At the r2SCAN+rVV10 level, AlH3 (R-3c) shows a cohesive energy of 2.77 eV per atom. In experiments on it, the cohesive energy is 2.67 eV per atom.

At the B3LYP level, iron trigallide (P4₂/mnm) (structure relaxed at the r²SCAN level) shows a calculated least direct gap of 1.93 eV.

At the HSE06+D3 level, KV₄O₁₀ (Cmcm) shows an energy of formation of -2.35 eV/atom.

According to r2SCAN with independent particles and G0W0's gap, at 589 nm, perovskite potassium trifluorozincate (structure relaxed at the r²SCAN level) has a refractive index of 1.44 and a birefringence of 0.000. Experimentally, KZnF3 (Pm-3m) has a refractive index of 1.53 (at 589 nm).

According to optB86b-vdW, strontium hexaboride (Pm3̄m) has a volume of 10.5 Å³/atom.

According to HISS, orthorhombic indium vanadate (structure relaxed at the r²SCAN level) has a calculated least direct gap of 5.48 eV.

According to r²SCAN, Re₂Al (I4/mmm) has a volume of 14.2 Å³/atom.

According to BLYP, rhombohedral chromium(III) bromide (remark: it relaxed far from the starting structure) has an energy of formation of -0.86 eV/atom. As measured, it has a formation enthalpy of -433 kJ/mol (298 K).